DFT results

* enargite-type Cu3PS4: r²SCAN isotropic average of the static dielectric tensor 10.0, mean energy ⟨ħω⟩ of the polar phonon modes 43 meV, average phonon energy 28 meV
* cubic Ga3AlSb4 (P-43m): r²SCAN isotropic average of the static dielectric tensor 14.8, mean energy ⟨ħω⟩ of the polar phonon modes 31 meV, average phonon energy 20 meV
* B1 CaS: r²SCAN isotropic average of the static dielectric tensor 11.0, mean energy ⟨ħω⟩ of the polar phonon modes 43 meV, average phonon energy 25 meV; vs lab value: static permittivity 9.3
* AgCdGaTe3 (Cm): r²SCAN isotropic average of the static dielectric tensor 12.4, mean energy ⟨ħω⟩ of the polar phonon modes 21 meV, average phonon energy 14 meV
* trigonal GaAlN2 (P3m1): r²SCAN isotropic average of the static dielectric tensor 8.9, mean energy ⟨ħω⟩ of the polar phonon modes 101 meV, average phonon energy 59 meV
* Ga7AlAs8 (F-43m): r²SCAN isotropic average of the static dielectric tensor 13.1, mean energy ⟨ħω⟩ of the polar phonon modes 37 meV, average phonon energy 24 meV
* Mg2GaO2(BO3) (Pbam): r²SCAN isotropic average of the static dielectric tensor 8.8, mean energy ⟨ħω⟩ of the polar phonon modes 84 meV, average phonon energy 60 meV
* cubic HfAuIn (F-43m): r²SCAN isotropic average of the static dielectric tensor 21.9, mean energy ⟨ħω⟩ of the polar phonon modes 20 meV, average phonon energy 15 meV